{"compound": "WPt2Au", "space_group": "P4/mmm", "method": "r²SCAN", "electric field gradient Vzz at W [×10²¹ V/m²]": 3.91, "electric field gradient Vzz at Pt [×10²¹ V/m²]": 2.30, "asymmetry parameter η of the Pt EFG tensor": 0.00, "electric field gradient Vzz at Au [×10²¹ V/m²]": 11.3, "asymmetry parameter η of the Au EFG tensor": 0.00}
{"compound": "CaBi2O5", "space_group": "Cmcm", "system": "electrons", "method": "HSE06 + spin-orbit coupling", "S at carrier concentration 1e+18 cm⁻³ and T = 300 K [μV K⁻¹]": -1, "S at carrier concentration 1e+19 cm⁻³ and T = 300 K [μV K⁻¹]": -1, "S at carrier concentration 1e+20 cm⁻³ and T = 300 K [μV K⁻¹]": -1}
{"compound": "orthorhombic Bi2O2S (110) with a trigonal ZrSe2 (0001) overlayer", "method": "r2SCAN+rVV10 with HSE06 band edges", "remark": "this method missed its lab check", "valence-band offset (film minus the substrate) [eV]": -0.08, "conduction-band offset (film minus the substrate) [eV]": -0.45}
{"compound": "orthorhombic CsNpBr4", "space_group": "Cmcm, #63", "method": "r2SCAN+rVV10", "theoretical E_gap with SO coupling [eV]": 1.73}
{"compound": "RbH2PO3", "space_group": "P21/c", "system": "interstitial H", "method": "HSE", "(-/+) level relative to the valence band maximum [eV]": 4.16, "(-/+) level's depth below the conduction band minimum [eV]": 3.94}
{"compound": "monoclinic ScZrFe", "space_group": "C2/m, #12", "method": "r2SCAN + spin-orbit coupling", "Sc orbital moment for magnetization along the b axis [μ_B]": 0.003, "Fe orbital moment for magnetization along the b axis [μ_B]": 0.044, "Sc orbital moment for magnetization along [1 0 0.39] [μ_B]": 0.002, "Zr orbital moment for magnetization along [1 0 0.39] [μ_B]": -0.013, "Fe orbital moment for magnetization along [1 0 0.39] [μ_B]": 0.042}
{"compound": "tetragonal VPd6Au", "space_group": "P4/mmm, #123", "method": "r²SCAN", "Au quadrupolar coupling constant CQ (absolute value) [MHz]": 51.6, "highest zero-field quadrupole resonance frequency of the Au nuclei [MHz]": 25.8}
{"compound": "monoclinic Rb3LaNp2Te6", "space_group": "C2/m, #12", "method": "r2SCAN+rVV10", "⟨V_Bader⟩(Rb) [Å3]": 30.0, "⟨V_Bader⟩(La) [Å3]": 23.9, "⟨V_Bader⟩(Np) [Å3]": 24.3, "⟨V_Bader⟩(Te) [Å3]": 51.6}
{"compound": "NaCaIrH6", "space_group": "F-43m", "system": "holes", "method": "HSE06 + spin-orbit coupling", "remark": "The holes are so heavy that they may hop rather than move in bands, which the calculation assumes", "(S²σ/τ)_max at T = 300 K [×10¹⁰ W/(m K² s)]": 7.7, "(S²σ/τ)_max at T = 600 K [×10¹⁰ W/(m K² s)]": 6.2, "(S²σ/τ)_max at T = 900 K [×10¹⁰ W/(m K² s)]": 6.7}
{"compound": "cubic ZnSe (110) with an orthorhombic FeSe2 (101) overlayer", "method": "r2SCAN+rVV10 with HSE06 band edges", "valence-band offset (film minus the substrate) [eV]": 0.43, "conduction-band offset (film minus the substrate) [eV]": -0.36}
{"compound": "AuOsBr6", "space_group": "C2/m", "system": "189Os Mössbauer spectrum", "method": "r2SCAN+rVV10", "e²qQ for Os [mm/s]": 9.12, "electric field gradient Vzz at Os [×10²¹ V/m²]": 12.8, "asymmetry parameter η of the Os EFG tensor": 0.26}
{"compound": "monoclinic Rb2AuI8", "space_group": "C2/m, #12", "method": "r2SCAN+rVV10", "Au quadrupolar coupling constant CQ (absolute value) [MHz]": 217, "highest zero-field quadrupole resonance frequency of the Au nuclei [MHz]": 109}